DFT results

formula & symmetry & method & remark & result \\
\hline
Ag$_{4}$CuAuV$_{2}$Te$_{8}$ & I$\bar{4}$m2 & DFT-HSE06 & - & calculated E$_{g}$^dir 1.336 eV \\
orthorhombic LuGaO$_{3}$ & - & DFT-r2SCAN & - & volume per atom 10.7 Å^3/atom \\
BaFe4O7 & P63/m & r2SCAN+rVV10 & not the ground state & ΔE$_{f}$ -1.87 eV atom⁻¹ \\
Mo$_{2}$CrTiN$_{4}$ & P$\bar{3}$m1 & DFT-PBEsol & - & DOS near E$_{F}$ (about ±0.2 eV) 0.428 states/eV per atom; VRH shear modulus G 228.6 GPa; aggregate Young's modulus Y (VRH) 563.9 GPa; elastic stiffness coefficient c$_{11}$ 614.8 GPa; elastic stiffness coefficient c$_{12}$ 198.9 GPa; elastic stiffness coefficient c$_{13}$ 195.2 GPa \\
Ca2CdPt4Ge3 & P-4m2 & DFT-PBEsol & without LO-TO splitting & highest optical phonon frequency at Γ 257 cm⁻¹ \\
LiSc$_{4}$Co$_{2}$ & R$\bar{3}$m & DFT-r2SCAN & doubtful: it relaxed to a cell whose proportions differ from the given one's by over 8% & lowest ω$_{opt}$(Γ) (< 0 if imaginary) 119.1 cm⁻¹ \\
Nb$_{4}$GaC$_{3}$ & P6$_{3}$/mmc & DFT-r2SCAN & - & unit-cell parameter a 3.153 Å; lattice parameter c 23.93 Å; ρ 7.696 g/cm3; ⟨d$_{NN}$⟩ 2.278 Å; d$_{min}$(Nb–first shell) 2.165 Å; maximum first-shell bond length around niobium 2.259 Å \\
Ti$_{3}$Se$_{4}$ & P6$_{3}$/m & PBEsol+DMFT & - & maximum PM-phase persistent d-shell moment 0.162 μB; largest unscreened (instantaneous) d-shell local moment 1.599 μB; mass enhancement factor 1.247 \\
TaNb5C6 & Amm2 & DFT-PBEsol & - & DOS near E$_{F}$ (about ±0.4 eV) 0.750 states/eV per atom \\
Rh$_{4}$Fe & R$\bar{3}$m & DFT-r2SCAN & - & magnetization M 0.65 μ_B/atom \\
ZnLa5S8 & I-4 & BLYP & doubtful: it includes the strain energy of another functional's geometry & ΔE$_{f}$ -1.96 eV atom⁻¹ \\
Hf3TiS8 & R-3m & BEEF-vdW & - & volume per atom 23.8 Å^3/atom \\
RuCoSi & P4/nmm & MACE-MPA-0 (machine-learned potential) & - & volume per atom 12.1 Å^3/atom \\
CoPtAgCu & Pmm2 & DFT-HSE06 & - & ΔE$_{f}$ -0.09 eV atom⁻¹ \\
Pd6AuLi & P4/mmm & PET-MAD-S 1.6 (machine-learned potential) & - & elastic stiffness coefficient c$_{44}$ 60.32 GPa; Poisson's ratio ν$_{H}$ in the Hill approximation 0.372; longitudinal wave velocity of the polycrystalline aggregate 4.051 km/s; polycrystalline transverse sound velocity 1.831 km/s; elastic-constant Debye temperature T$_{D}$ 249.6 K \\
Cd$_{2}$As$_{2}$O$_{7}$ & P$\bar{1}$ & DFT-PBEsol & - & electron effective mass 0.27 m_0 \\